Simulation summary

Formula; Symmetry; System; Theory; Remark; p contribution to the site's PAW-sphere spin magnetisation [electrons]
alpha-quartz SiO2; -; nitrogen–sodium defect pair (N_O–Na_i), charge +1, spin 1/2, about C1 symmetry, nucleus: O with 2 Si at 1.60 to 1.62 Å, 2.68 Å from the atom with the most spin; HSE06 hybrid DFT; -; 0.032
rutile GeO2; -; arsenic at the germanium position, charge 0, spin 1/2, about D2h symmetry, nucleus: O with 3 Ge at 1.87 to 1.91 Å, 4.42 Å from the atom with the most spin, mean of 8 alike; HSE06 hybrid DFT; this charge is never the stable one; 0.004
monoclinic HfO2; -; scandium at the hafnium position, charge +1, spin 1, about C1 symmetry, nucleus: O with 3 Hf at 2.04 to 2.21 Å, 2.64 Å from the atom with the most spin; HSE06 hybrid DFT; a lower, rearranged state exists; 0.071
wurtzite AlN; P63mc, No. 186; hafnium–hydrogen defect pair (Hf_Al–H_i), charge +1, spin 1/2, about Cs symmetry, nucleus: N with 4 Al at 1.89 to 1.90 Å, 2.29 Å from the atom with the most spin; HSE06 hybrid DFT; this charge is never the stable one; 0.045
MgO; Fm-3m, No. 225; technetium at the magnesium position, charge +1, spin 1, about D4h symmetry, nucleus: O with 1 Tc at 2.05 Å and 5 Mg at 2.14 to 2.19 Å, 2.05 Å from the atom with the most spin, mean of 2 alike; HSE06 hybrid DFT; -; 0.057
monoclinic Ga2O3; -; calcium–zirconium defect pair (Ca_Ga–Zr_Ga), charge +1, spin 1/2, on the Ga site with 6 O at a mean 2.00 Å and the Ga site with 6 O at a mean 2.00 Å, about C1 symmetry, nucleus: O with 3 Ga at 1.84 to 1.97 Å, 2.77 Å from the atom with the most spin; HSE06 hybrid DFT; -; 0.059
BN; F-43m, No. 216; magnesium–hydrogen defect pair (Mg_B–H_i), charge +1, spin 1/2, about Cs symmetry, nucleus: N with 4 B at 1.55 to 1.57 Å, 2.36 Å from the atom with the most spin; HSE06 hybrid DFT; probably depends on the cell's size; 0.050
θ-Al2O3; C2/m, No. 12; magnesium–vacancy defect pair (Mg_Al–V_O), charge 0, spin 1/2, on the O site with 3 Al at a mean 1.83 Å and the Al site with 6 O at a mean 1.93 Å, about C1 symmetry, nucleus: O with 3 Al at 1.74 to 1.89 Å, 1.74 Å from the atom with the most spin, the lower in isotropic coupling's size of 2 such; HSE06 hybrid DFT; this charge is never the stable one; 0.027
monoclinic ZrO2; P21/c; Sn on Zr's site, charge -1, spin 1/2, about C1 symmetry, nucleus: O with 2 Zr at 2.01 to 2.12 Å and 1 Sn at 2.07 Å, 2.07 Å from the atom with the most spin; HSE06 hybrid DFT; this charge is never the stable one; 0.045
wurtzite GaN; -; iron–beryllium defect pair (Fe_Ga–Be_i), charge +2, spin 5/2, about Cs symmetry, nucleus: N with 1 Fe at 1.95 Å and 3 Ga at 1.95 to 1.96 Å, 1.95 Å from the atom with the most spin, mean of 2 alike; HSE06 hybrid DFT; -; 0.114